Q: What does r²SCAN+rVV10 give for CuIrTe4 in P2/m?
A: The mean atomic volume is 24.4 A^3/atom.

Q: What does r²SCAN+rVV10 give for Sn3O2Br2 in Cmcm?
A: The mean atomic volume is 24.4 A^3/atom.

Q: What does r²SCAN+rVV10 give for Be₃HgTe₄ in P4̄m2, no. 115?
A: The mean atomic volume is 25.2 A^3/atom.

Q: What does DFT-r2SCAN give for Nd₅LiS₈ in I4̄, no. 82?
A: The mean atomic volume is 22.4 A^3/atom.

Task: estimate the r²SCAN+rVV10 result for Al₃LiNaSbTe₄ in Pm, no. 6.
Answer: mean atomic volume 30.3 A^3/atom

Q: What does r²SCAN+rVV10 give for Y4As2S3 in P-3m1?
A: The mean atomic volume is 25.1 A^3/atom.

Q: What does DFT-r2SCAN give for PtCo₂N in Cmcm, no. 63?
A: The mean atomic volume is 10.8 A^3/atom.

Task: estimate the DFT-r2SCAN result for AlZnIr₃Ru₂Si₃ in C2/m, no. 12.
Answer: mean atomic volume 12.9 A^3/atom